Q: What does r²SCAN+rVV10 give for Ba2AlGeP (P2_1/m) (calculated at 300 K)?
A: The intragranular κ_lat along the a axis (grain size 100 nm) is 0.89 W/m·K, the κ_L along b in a single 100 nm grain is 2.8 W/m·K and the intragrain lattice thermal conductivity along c for a grain size of 100 nm is 0.99 W/m·K.

Q: What does r²SCAN+U give for Ba3Mn2V4O14F2 (C2/m) (at 300 K)?
A: The intragranular κ_lat along the a axis (grain size 100 nm) is 1.1 W/m·K, the κ_L along b in a single 100 nm grain is 2.1 W/m·K and the intragrain lattice thermal conductivity along c for a grain size of 100 nm is 1.2 W/m·K.

Q: What does r²SCAN+rVV10 give for AlCl3 (C2/m) (calculated at 300 K)?
A: The intragranular κ_lat along the a axis (grain size 100 nm) is 7.0 W/m·K, the κ_L along b in a single 100 nm grain is 6.9 W/m·K and the intragrain lattice thermal conductivity along c for a grain size of 100 nm is 1.5 W/m·K.

Task: estimate the r²SCAN+rVV10 result for MnRuSe2 (P-4m2) (at 300 K) (remark: metallic, and in good metals electrons carry most of the heat; the lattice part leaves out scattering by electrons, so may be too high).
Answer: intragranular κ_lat along the a axis (grain size 100 nm) 7.7 W/m·K, κ_L along b in a single 100 nm grain 7.7 W/m·K and intragrain lattice thermal conductivity along c for a grain size of 100 nm 0.96 W/m·K

Q: What does DFT-r2SCAN give for Rb2Pd3S4 (Fddd) (calculated at 300 K)?
A: The intragranular κ_lat along the a axis (grain size 100 nm) is 2.5 W/m·K, the κ_L along b in a single 100 nm grain is 2.5 W/m·K and the intragrain lattice thermal conductivity along c for a grain size of 100 nm is 0.25 W/m·K.

Task: estimate the r²SCAN+rVV10 result for Ga2S3 (Cm) (calculated at 600 K).
Answer: intragranular κ_lat along the a axis (grain size 100 nm) 1.1 W/m·K, κ_L along b in a single 100 nm grain 5.5 W/m·K and intragrain lattice thermal conductivity along c for a grain size of 100 nm 1.4 W/m·K

Task: estimate the DFT-r2SCAN result for orthorhombic Gd2TiO5 (calculated at 300 K).
Answer: intragranular κ_lat along the a axis (grain size 100 nm) 1.5 W/m·K, κ_L along b in a single 100 nm grain 2.5 W/m·K and intragrain lattice thermal conductivity along c for a grain size of 100 nm 1.5 W/m·K

Task: estimate the r²SCAN+U result for MnF4 (I41/a) (at 300 K).
Answer: intragranular κ_lat along the a axis (grain size 100 nm) 2.5 W/m·K, κ_L along b in a single 100 nm grain 2.5 W/m·K and intragrain lattice thermal conductivity along c for a grain size of 100 nm 0.74 W/m·K

Task: estimate the DFT-r2SCAN result for LiYbF4 (I4_1/a) (calculated at 300 K).
Answer: intragranular κ_lat along the a axis (grain size 100 nm) 3.3 W/m·K, κ_L along b in a single 100 nm grain 3.3 W/m·K and intragrain lattice thermal conductivity along c for a grain size of 100 nm 4.1 W/m·K

Q: What does DFT-r2SCAN give for LuGaO3 (P6_3cm) (calculated at 600 K)?
A: The intragranular κ_lat along the a axis (grain size 100 nm) is 4.2 W/m·K, the κ_L along b in a single 100 nm grain is 4.2 W/m·K and the intragrain lattice thermal conductivity along c for a grain size of 100 nm is 4.5 W/m·K.

Task: estimate the r²SCAN+rVV10 result for Ba2CaTe3 (P-3m1) (calculated at 300 K).
Answer: intragranular κ_lat along the a axis (grain size 100 nm) 2.7 W/m·K, κ_L along b in a single 100 nm grain 2.7 W/m·K and intragrain lattice thermal conductivity along c for a grain size of 100 nm 3.0 W/m·K

Q: What does DFT-r2SCAN give for AgCu2MnS4 (I-42m) (at 300 K) (remark: metallic, and in good metals electrons carry most of the heat; the lattice part leaves out scattering by electrons, so may be too high)?
A: The intragranular κ_lat along the a axis (grain size 100 nm) is 1.2 W/m·K, the κ_L along b in a single 100 nm grain is 1.2 W/m·K and the intragrain lattice thermal conductivity along c for a grain size of 100 nm is 0.83 W/m·K.

Q: What does r²SCAN+U give for ilmenite-type CoTiO3 (calculated at 600 K)?
A: The intragranular κ_lat along the a axis (grain size 100 nm) is 3.9 W/m·K, the κ_L along b in a single 100 nm grain is 3.9 W/m·K and the intragrain lattice thermal conductivity along c for a grain size of 100 nm is 3.6 W/m·K.

Q: What does DFT-r2SCAN give for La2P3N7 (C2/c) (calculated at 300 K)?
A: The intragranular κ_lat along the a axis (grain size 100 nm) is 8.8 W/m·K, the κ_L along b in a single 100 nm grain is 4.6 W/m·K and the intragrain lattice thermal conductivity along c for a grain size of 100 nm is 9.7 W/m·K.

Task: estimate the r²SCAN+rVV10 result for Zn2In2S5 (P6_3mc) (calculated at 300 K).
Answer: intragranular κ_lat along the a axis (grain size 100 nm) 3.0 W/m·K, κ_L along b in a single 100 nm grain 3.0 W/m·K and intragrain lattice thermal conductivity along c for a grain size of 100 nm 0.76 W/m·K

Q: What does DFT-r2SCAN give for Pr4Si3S12 (R3c) (calculated at 600 K)?
A: The intragranular κ_lat along the a axis (grain size 100 nm) is 0.37 W/m·K, the κ_L along b in a single 100 nm grain is 0.37 W/m·K and the intragrain lattice thermal conductivity along c for a grain size of 100 nm is 0.51 W/m·K.

Q: What does DFT-r2SCAN give for La3InCrS7 (P1) (calculated at 300 K)?
A: The intragranular κ_lat along the a axis (grain size 100 nm) is 0.72 W/m·K, the κ_L along b in a single 100 nm grain is 0.53 W/m·K and the intragrain lattice thermal conductivity along c for a grain size of 100 nm is 0.55 W/m·K.

Q: What does DFT-r2SCAN give for beta-Y2NCl3 (C2/m) (calculated at 600 K)?
A: The intragranular κ_lat along the a axis (grain size 100 nm) is 0.59 W/m·K, the κ_L along b in a single 100 nm grain is 3.1 W/m·K and the intragrain lattice thermal conductivity along c for a grain size of 100 nm is 0.98 W/m·K.

Task: estimate the r²SCAN+U result for FeAlF6 (R-3) (calculated at 300 K).
Answer: intragranular κ_lat along the a axis (grain size 100 nm) 6.2 W/m·K, κ_L along b in a single 100 nm grain 6.2 W/m·K and intragrain lattice thermal conductivity along c for a grain size of 100 nm 8.4 W/m·K

Task: estimate the DFT-r2SCAN result for InBS2 (R-3m) (calculated at 300 K).
Answer: intragranular κ_lat along the a axis (grain size 100 nm) 0.89 W/m·K, κ_L along b in a single 100 nm grain 0.89 W/m·K and intragrain lattice thermal conductivity along c for a grain size of 100 nm 0.22 W/m·K

Task: estimate the r²SCAN+rVV10 result for PbZrO3 (R-3) (at 300 K).
Answer: intragranular κ_lat along the a axis (grain size 100 nm) 4.3 W/m·K, κ_L along b in a single 100 nm grain 4.3 W/m·K and intragrain lattice thermal conductivity along c for a grain size of 100 nm 1.1 W/m·K

Q: What does r²SCAN+U give for Ba2MnNbO6 (C2/c) (at 600 K)?
A: The intragranular κ_lat along the a axis (grain size 100 nm) is 2.6 W/m·K, the κ_L along b in a single 100 nm grain is 2.2 W/m·K and the intragrain lattice thermal conductivity along c for a grain size of 100 nm is 2.5 W/m·K.

Task: estimate the DFT-r2SCAN result for Mn2AlCr3S8 (R-3m) (calculated at 300 K).
Answer: intragranular κ_lat along the a axis (grain size 100 nm) 7.6 W/m·K, κ_L along b in a single 100 nm grain 7.6 W/m·K and intragrain lattice thermal conductivity along c for a grain size of 100 nm 6.9 W/m·K

Task: estimate the r²SCAN+rVV10 result for Ba2Bi2O2Se3 (C2/m) (calculated at 300 K).
Answer: intragranular κ_lat along the a axis (grain size 100 nm) 0.82 W/m·K, κ_L along b in a single 100 nm grain 2.2 W/m·K and intragrain lattice thermal conductivity along c for a grain size of 100 nm 0.83 W/m·K

Q: What does DFT-r2SCAN give for wurtz-stannite Cu2MnSiS4 (calculated at 600 K)?
A: The intragranular κ_lat along the a axis (grain size 100 nm) is 1.4 W/m·K, the κ_L along b in a single 100 nm grain is 1.2 W/m·K and the intragrain lattice thermal conductivity along c for a grain size of 100 nm is 1.5 W/m·K.

Task: estimate the DFT-r2SCAN result for Tb3GaO6 (Cmc2_1) (calculated at 300 K).
Answer: intragranular κ_lat along the a axis (grain size 100 nm) 3.2 W/m·K, κ_L along b in a single 100 nm grain 2.9 W/m·K and intragrain lattice thermal conductivity along c for a grain size of 100 nm 4.3 W/m·K

Q: What does DFT-r2SCAN give for ScAsO4 (Cmcm) (calculated at 600 K)?
A: The intragranular κ_lat along the a axis (grain size 100 nm) is 5.0 W/m·K, the κ_L along b in a single 100 nm grain is 3.2 W/m·K and the intragrain lattice thermal conductivity along c for a grain size of 100 nm is 4.8 W/m·K.

Q: What does DFT-r2SCAN give for Sc2Se2S (Immm) (at 300 K)?
A: The intragranular κ_lat along the a axis (grain size 100 nm) is 7.3 W/m·K, the κ_L along b in a single 100 nm grain is 6.9 W/m·K and the intragrain lattice thermal conductivity along c for a grain size of 100 nm is 2.6 W/m·K.

Task: estimate the DFT-r2SCAN result for Ba3LaRhO6 (R-3c) (calculated at 300 K).
Answer: intragranular κ_lat along the a axis (grain size 100 nm) 2.7 W/m·K, κ_L along b in a single 100 nm grain 2.7 W/m·K and intragrain lattice thermal conductivity along c for a grain size of 100 nm 4.3 W/m·K

Task: estimate the DFT-r2SCAN result for Mg4ZrN4 (P-1) (at 600 K).
Answer: intragranular κ_lat along the a axis (grain size 100 nm) 2.8 W/m·K, κ_L along b in a single 100 nm grain 2.9 W/m·K and intragrain lattice thermal conductivity along c for a grain size of 100 nm 2.6 W/m·K

Task: estimate the DFT-r2SCAN result for SrRuO4 (I4_1/a) (calculated at 300 K).
Answer: intragranular κ_lat along the a axis (grain size 100 nm) 1.6 W/m·K, κ_L along b in a single 100 nm grain 1.6 W/m·K and intragrain lattice thermal conductivity along c for a grain size of 100 nm 1.5 W/m·K

Q: What does DFT-r2SCAN give for Ti3P-type Ta3Si (calculated at 600 K) (remark: metallic, and in good metals electrons carry most of the heat; by PBEsol, their part is 5.5 W/(m K) at 300 K; the lattice part leaves out scattering by electrons, so may be too high)?
A: The intragranular κ_lat along the a axis (grain size 100 nm) is 3.6 W/m·K, the κ_L along b in a single 100 nm grain is 3.6 W/m·K and the intragrain lattice thermal conductivity along c for a grain size of 100 nm is 4.4 W/m·K.